PBE0-D3(BJ)//ωB97X-D3(BJ) run on non-resonant production of the Re⁺/H⁻ ion pair by electron impact on gaseous ReH (remark: not checked against measurements) finished: thermochemical threshold at 0 K = 9.09 eV
PBE0-D3(BJ)//ωB97X-D3(BJ) run on gas-phase dissociative electron attachment e⁻ + Cp → C5H4⁻ (SMILES [C]1C=CC=C1) + H, parent molecule: cyclopentadienyl radical (remark: not checked against measurements) finished: thermochemical threshold at 0 K = 3.02 eV
ωB97M-V//ωB97X-D3(BJ) run on gas-phase dissociative electron attachment e⁻ + GaCl2(OMe) → GaCl2⁻ + OCH3 (remark: not checked against measurements) finished: thermochemical threshold at 0 K = 0.46 eV
B2GP-PLYP-D3(BJ)//ωB97X-D3(BJ) run on gas-phase dissociative ionization e⁻ + Zr(tBu)Cl3 → Zr(tBu)Cl2⁺ + Cl + 2 e⁻ (remark: not checked against measurements) finished: thermochemical threshold at 0 K = 11.63 eV
CCSD(T)//ωB97X-D3(BJ) run on SiBrI₂⁺ + I + 2e⁻ channel in electron ionization of gaseous SiBrI₃ (remark: not checked against measurements) finished: thermochemical threshold at 0 K = 10.10 eV
CCSD(T)//ωB97X-D3(BJ) run on gas-phase DI process e⁻ + Si(OH)₄ → 2e⁻ + Si(OH)₃⁺ + OH (remark: not checked against measurements) finished: thermochemical threshold at 0 K = 12.63 eV
B2GP-PLYP-D3(BJ)//ωB97X-D3(BJ) run on the gas-phase dissociative electron attachment e⁻ + PH2(OiPr) → PH(OiPr) + H⁻ (remark: not checked against measurements) finished: thermochemical threshold at 0 K = 2.66 eV
PBE0-D3(BJ)//ωB97X-D3(BJ) run on Cl⁻ + CrCl₃⁺ ion-pair channel of gas-phase CrCl₄ under electron impact (remark: not checked against measurements) finished: thermochemical threshold at 0 K = 9.13 eV